Computed values

Calculations on CH3NC(CH3)NCH2 on Al-terminated NiAl(100) with r2SCAN+rVV10//rev-vdW-DF2 (remark: the same calculation in rev-vdW-DF2 missed its lab check on binding energies) yield a Gibbs adsorption energy within the harmonic approximation at 200 °C and 10 Pa of -3.01 eV, a Gibbs adsorption energy within the harmonic approximation at 300 °C and 10 Pa of -2.70 eV and a Gibbs adsorption energy within the harmonic approximation at 400 °C and 10 Pa of -2.39 eV.